Simulation summary

When the (100) surface plane of InTe$_{5}$ (#8) (top layer Te, then In and, on the other side, top layer Te, then Te) is calculated with r2SCAN+rVV10, the averaged surface energy E$_{surf}$ is 0.35 J/m2 and the average isotropic surface stress (positive = tensile) is 0.6 N/m.
We ran r2SCAN+U on the (010) surface of Y2Co(SO4)2(TeO3)2 (P-1) (ending in O over O and OTe, from the bulk band edges) and found that its ionization energy is 6.95 eV.
We ran r2SCAN+rVV10 with HSE06 band edges on interstitial Al in defect chalcopyrite CdAl2Te4 (I-4) (in the growth that favours it most) (remark: further charges may be stable) and found that its E$_{f}$(q = +3, E$_{F}$ = E$_{VBM}$) is -1.81 eV, its E$_{f}$(q = +2, E$_{F}$ = E$_{VBM}$) is -0.40 eV, its E$_{f}$(q = +1, E$_{F}$ = E$_{VBM}$) is 1.18 eV and its E$_{f}$(q = 0, E$_{F}$ = E$_{VBM}$) is 3.71 eV.
We ran r2SCAN+rVV10 on Tl$_{3}$BiO$_{3}$ (#11) and found that its monolayer electron affinity is 3.25 eV, its vertical distance between the top and bottom atoms of a layer is 7.42 Å, its monolayer strain on release from the crystal is 0.0 %, its interlayer d-spacing of the bulk is 9.78 Å and its nearest atom-pair distance across the interlayer gap is 3.42 Å.
We ran r²SCAN on the (110) surface of In8IrO8 (Fm-3m) (ending in 2 In over 2 O) and found that its E$_{vac}$ − E$_{F}$ is 5.07 eV.
We ran r²SCAN on the (001) surface plane of perovskite YGaO$_{3}$ (top layer O, then 2 O and Y, from the bulk band edges) and found that its conduction band minimum below the vacuum level is 1.43 eV.
We ran r²SCAN on the (001) surface plane of Sr$_{2}$Au$_{4}$GaSi$_{3}$ (#115) (top layer half a layer of Au, then Sr and, on the other side, top layer half a layer of Au, then GaSi) and found that its averaged surface energy E$_{surf}$ is 1.04 J/m2 and its average isotropic surface stress (positive = tensile) is 1.4 N/m.
When the (0001) surface of Sn4P3 (R-3m) (ending in Sn over P) is calculated with r²SCAN, the shift of the outer Sn atoms toward the vacuum, relative to the slab midplane is 0.08 Å.
When substitutional Pt adjacent to interstitial H in elemental silicon is calculated with r²SCAN, the binding energy E$_{b}$ (positive means attraction) for $\mathrm{Pt_{Si}}^{×}$ + $\mathrm{H_{i}}^{•}$ -> ($\mathrm{Pt_{Si}}$-$\mathrm{H_{i}}$)$^{•}$ is 1.21 eV, the binding energy E$_{b}$ (positive means attraction) for $\mathrm{Pt_{Si}}$′ + $\mathrm{H_{i}}^{•}$ -> ($\mathrm{Pt_{Si}}$-$\mathrm{H_{i}}$)$^{×}$ is 1.66 eV and the binding energy E$_{b}$ (positive means attraction) for $\mathrm{Pt_{Si}}^{×}$ + $\mathrm{H_{i}}$′ -> ($\mathrm{Pt_{Si}}$-$\mathrm{H_{i}}$)′ is 1.62 eV.
When the (0001) surface of BaCaCr2O8 (P-3m1) (ending in half a plane of Ba over O) is calculated with r²SCAN, the surface energy σ is 0.56 J/m2.
We ran DD-RSH-CAM on a Tm atom occupying a Te lattice site in magnesium tellurite molybdate (#18) (remark: 4f levels left out) and found that its transition level ε(+/0) measured from the VBM is 2.02 eV, its transition level ε(+/0) measured down from the CBM is 3.22 eV, its transition level ε(0/-) measured from the VBM is 2.16 eV and its transition level ε(0/-) measured down from the CBM is 3.09 eV.
We ran HSE06 on the (011) surface plane of Gd$_{2}$Cu(SO$_{4}$)$_{2}$(TeO$_{3}$)$_{2}$ (#2) (top layer half a layer of O, then O, half a layer of S, O, half a layer of O and Gd, from the bulk band edges) and found that its conduction band minimum below the vacuum level is 5.78 eV.
When an O monovacancy in potassium orthostannate (#2) (site 2i at 0.03 0.8 0.88) is calculated with r2SCAN with HSE06 band edges (remark: further charges may be stable), the transition level ε(2+/0) measured from the VBM is 2.24 eV and the transition level ε(2+/0) measured down from the CBM is 1.77 eV.
We ran r2SCAN with HSE06 band edges on a F atom occupying an O lattice site in BaSrZn$_{2}$O$_{2}$Se$_{2}$ (#156) (site 1c at 2/3 1/3 0.45) (remark: further charges may be stable) and found that its no. of unpaired e⁻ (charge +1) is 0.00 and its no. of unpaired e⁻ (charge 0) is 1.
We ran HSE06 on N hopping between interstitial positions in anatase titanium(IV) oxide (charge state -1) (remark: this method missed its lab check) and found that its migration barrier in the (0 0 1) plane is 2.24 eV.
When a Ba antisite on the La site in Ba$_{2}$LaTaO$_{6}$ (#14) is calculated with r2SCAN with HSE06 band edges (remark: further charges may be stable), the zero-phonon line (ZPL) for electron capture at q = 0 is 3.98 eV, the structural relaxation energy after a defect of charge 0 captures an electron is 1.44 eV, the average phonon energy ⟨ħω⟩ for electron trapping at a defect of charge 0 is 51 meV, the classical CC-diagram barrier to nonradiative electron trapping by a defect of charge 0 is 1.12 eV, the peak photon energy emitted if electron capture by the 0 charge state is radiative is 2.54 eV and the 300 K emission peak width (FWHM) for capture of a CBM electron by the 0 charge state is 0.73 eV.